First-principles data

Formula  Symmetry  Method  Remark  Result
rhombohedral PbMnF6  R-3, #148  PBEsol  -  length of lattice vector a 5.373 Å; unit cell dimension c 14.67 Å; calculated density 5.108 g cm⁻³; mean nearest-neighbor separation 1.891 Å
cubic Mn2NiSn  F-43m, #216  PET-OMat-S (machine-learned potential)  not the ground state  lowest zone-centre optic mode frequency (negative when imaginary) 161.0 cm-1
monoclinic Au2HgGeS2Te2  C2, #5  PBEsol  -  Debye temperature from elastic wave velocities 100.6 K
trigonal LiSrCuF6  P312, #149  PBEsol  -  maximum atom-resolved spin moment 1.129 μ_B